* Ir3MnV2 (space group Cmmm): DFT-r2SCAN magnetic moment 0.2 μB per atom
* Bi2Sc3 (space group P4/m): r²SCAN+rVV10 magnetic moment 0.3 μB per atom
* PdHg2AgF8 (space group P2/m): DFT-r2SCAN magnetic moment 0.0 μB per atom
* ZrTiSb (space group I4/mmm): DFT-r2SCAN magnetic moment 0.0 μB per atom
* PtNi5Mn2 (space group Pbam): DFT-r2SCAN magnetic moment 1.4 μB per atom
* TcIBr3 (space group Cc): r²SCAN+rVV10 magnetic moment 0.0 μB per atom
* HfCr2CP (space group Cmcm): DFT-r2SCAN magnetic moment 0.1 μB per atom
* LaCe2Pd4Ge2Si2 (space group Immm): DFT-r2SCAN magnetic moment 0.0 μB per atom
* Au2Cu3Ni2 (space group C2/m): DFT-r2SCAN magnetic moment 0.0 μB per atom
* CoGaAl2 (space group Cmcm): DFT-r2SCAN magnetic moment 0.0 μB per atom
* Ni4Fe3 (space group I4/mmm): DFT-r2SCAN magnetic moment 1.6 μB per atom
* Mo2MnB2 (space group Immm): DFT-r2SCAN magnetic moment 0.4 μB per atom
* W3Ba2O10 (space group C2/m): r²SCAN+U magnetic moment 0.0 μB per atom
* Mn2FeGeN (space group P4/mmm): DFT-r2SCAN magnetic moment 0.5 μB per atom
* NpFe2K2O6 (space group Cm): r²SCAN+U magnetic moment 0.0 μB per atom
* Bi2PtTi6 (space group P-62m): DFT-r2SCAN magnetic moment 0.0 μB per atom